alpha-quartz SiO2 (P3221), Re on Si's site, charge -1, spin 2, about C2 symmetry, nucleus: Re with 4 O at 1.95 to 1.98 Å, part of the defect and with the most spin
functional: DD-PBE0 on HSE06 geometries
remark: transition-metal guests' couplings missed their lab check; the ground state is unsure; the orbital term is left out, and may be large
isotropic ¹⁸⁷Re hyperfine coupling a: 846 MHz
axial ¹⁸⁷Re hyperfine coupling b (A∥ = a + 2b): -4.92 MHz